Calculated properties

r2SCAN predicts that CdCa3O4 (#221) has a volume of 13.5 Å³/atom.
r²SCAN+rVV10 predicts that Hf4Sc8Cs3O8N8 (#155) has a volume of 13.9 Å³/atom.
r²SCAN+rVV10 predicts that Ru3Zr4FeNiTe4 (#215) has a volume of 18.7 Å³/atom.
r²SCAN+rVV10 gives Nb2WMo2O14 (C2/m) a volume of 14.3 Å³/atom.
r²SCAN+rVV10 predicts that BaO6 (#12) has a volume of 14.6 Å³/atom.
r²SCAN+rVV10 gives GaRhBa2 (#160) a volume of 36.3 Å³/atom.
r2SCAN gives GaPdLa2 (#74) a volume of 26.8 Å³/atom.
r2SCAN gives Ta6V8Ge3C10As3 (Pm) a volume of 12.1 Å³/atom.
r²SCAN+rVV10 predicts that Cs2InRhTe2Se2 (P2/m) has a volume of 32.0 Å³/atom.
r2SCAN predicts that Rb2BaAu4 (I-42d) has a volume of 35.1 Å³/atom.
r2SCAN predicts that PtNi2V2 (#12) has a volume of 12.6 Å³/atom.
HSE06 gives Zr2MgO5 (#63) a volume of 13.4 Å³/atom.